Calculated properties

compound; symmetry; system; theory; remark; result; lab value
Zr2N; P42/mnm; (001) surface, film thickness 6.6 Å; rev-vdW-DF2; -; surface energy 2.41 J/m²; -
KTaO3; Pm-3m; neutral O vacancy, 35-atom simulation cell; PBE; doubtful: the moment doesn't fit the electron count, so bands are partly filled on this k-mesh; "theoretical widest gap near the Fermi level 2.256 eV; theoretical gap between filled and empty levels 0.000 eV"; undoped KTaO3 (Pm-3m): band gap 3.4 eV
ScAlN2; -; (11-20) film, about 9 Å thick ({110} on the underlying cubic axes), with In for the outermost Al; PBE; -; electron affinity 3.25 eV; -
thortveitite-type Mg2As2O7; C2/m; Bi on the As site, on 1 of 6 sublattice sites; WC; doubtful: it includes the strain energy of another functional's geometry; substitution energy 2.64 eV; -
cubic perovskite KZnF3; Pm-3m; Ag substituting for Zn, 1 in 8; vdW-DF-cx; -; "theoretical widest gap near the Fermi level 3.128 eV; theoretical gap between filled and empty levels 0.000 eV"; -
WMo2; P-3m1; (0001) surface, film thickness 10.9 Å; r²SCAN+rVV10; doubtful: it includes the strain energy of another functional's geometry; surface energy 3.61 J/m²; -
InGaNAs; P3m1; (11-20) surface, 3.8 Å film; PBEsol; -; surface energy 0.50 J/m²; -
RuNiSi2; P4/mmm; (110) surface, film thickness 8.2 Å; PBEsol; -; surface energy 1.31 J/m²; -
CoCO3; R-3c; neutral O vacancy, 40-atom cell; PBE; -; "mean outward shift of the defect site's first shell of neighbours -0.207 Å; largest shift of a host atom 0.531 Å"; -
cubic BAs; F-43m; -; PBEsol; -; lattice constant a 4.776 Å; a = 4.777 Å
In2GaAlP4; P3m1; (11-20) surface, film thickness 4.0 Å; PBE; -; electron affinity 3.68 eV; -
As2Se2S; -; free-standing 2D crystal; MACE-MPA-0 (machine-learned potential); -; energy of mixing from As2Se3 and As2S3 as such sheets 1.815 meV/atom; -
Ge2Sb2S5; P-3m1; -; HSE06@PBE; -; theoretical smallest direct gap 0.702 eV; -
zinc blende ZnO; -; neutral Zn vacancy, zinc-rich, 32 atoms/cell; PET-OMat-S (machine-learned potential); -; formation energy 5.29 eV; -
AgCd; Pm-3m; -; r2SCAN; -; "density of states within about 0.2 eV of the Fermi level 0.241 states/eV per atom; mean Fermi velocity 16.11 10⁵ m/s"; -
rutile SnO2; P42/mnm; (100) surface, film thickness 7.2 Å; PW91; -; theoretical band gap 1.70 eV; bulk SnO2 (rutile, P42/mnm): band gap 3.5 eV